DFT results

crystal  symmetry  case  functional  remark  result
Pt1 Se4 Sn1  P21/m  freestanding sheet, 1 monolayer  rev-vdW-DF2  -  electron affinity χ 4.69 eV
Mo2 S8 V1 W1  Pmm2  S-site As (next to 1 Mo and 2 W), dopant: As, 6.25%  r²SCAN+rVV10  doubtful  DOS within ~0.4 eV of EF 0.354 states/eV per atom
As1 Br1 Sn2  Pmn21  -  rev-vdW-DF2  -  softest optical mode frequency at q = 0 (negative if unstable) 30.71 cm^-1
As1 Ga6 Sb5  Cm  -  GGA-PBE  -  volume per atom 28.9 Å³/atom